r2SCAN gives a self-supporting film (orientation (010), thickness 1.24 nm) of Si2Ti (Fddd, #70) (a the smallest lattice constant and c the largest, thickness 18 atomic layers, Si outermost on each face with the cut 0.72 Å above the next Ti layer, ordered one-sided adsorption of 4.9 N atoms per square nanometer on top) (remark: not checked against measurements; partly reconstructed from the ideal cut) an adsorption energy per N atom relative to ½ N2 (negative = bound, no ZPE) of -0.55 eV.